{"compound": "Y2Mo3O12", "space_group": "Pba2", "system": "(100) surface, ending in O (out of 4 O) over O, half a plane of Y2Mo2O2, 3 O (out of 4 O) and O, from the bulk band edges", "method": "r2SCAN", "E_vac − E_VBM [eV]": 7.84}